First-principles data

1. Al3PtSc3Si2 (P-62m, No. 189): r2SCAN interband ε2 (0.5 eV) 24, interband ε2 (0.75 eV) 15, interband ε2 (1 eV) 18, interband ε2 (1.25 eV) 23, interband ε2 (1.5 eV) 20, interband ε2 (2 eV) 21